With LDA, we obtain for Zr4O4TeS3 in I4mm (remark: doubtful: it includes the strain energy of another functional's geometry) a formation energy per atom of -2.6 eV per atom.